{"compound": "CdZnF4", "space_group": "Cmmm", "system": "uniaxial [100] strain of -2%", "method": "GGA-PBEsol", "longest F bond length in the first coordination shell [Å]": 2.228, "average strain perpendicular to the loading direction [%]": 0.618}